DFT results

Ta at the Σ7 symmetric tilt GB with (321) boundary plane and [-111] rotation axis in fcc Cu, substituting for Cu 0.5 Å from the boundary plane, one solute atom per 0.96 nm²; r2SCAN meta-GGA (remark: this method missed its lab check); segregation energy relative to a substitutional site in bulk Cu (negative = favorable segregation) -0.49 eV